SrRu₂P₂ [I4/mmm] | r2SCAN+SOC | density of states within about 0.4 eV of the Fermi energy 0.326 states/eV per atom